- Rb2CaBr4 (C2/m), (010) surface, 10.8 Å film: PET-MAD-S 1.6 (machine-learned potential) surface formation energy 0.32 J/m2